DFT results

Calculations on NbSiO<sub>4</sub> (space group I4<sub>1</sub>/amd, tetragonal) (at 300 K) with r²SCAN yield a frequency at 50% cumulative lattice thermal conductivity for 100 nm grains of 137 cm^-1 and a frequency at 90% cumulative lattice thermal conductivity for 100 nm grains of 286 cm^-1.

With r2SCAN+rVV10, we obtain for Sn<sub>2</sub>Te<sub>5</sub> (space group C2/m, monoclinic) (at 300 K) a frequency at 50% cumulative lattice thermal conductivity for 100 nm grains of 35 cm^-1 and a frequency at 90% cumulative lattice thermal conductivity for 100 nm grains of 89 cm^-1.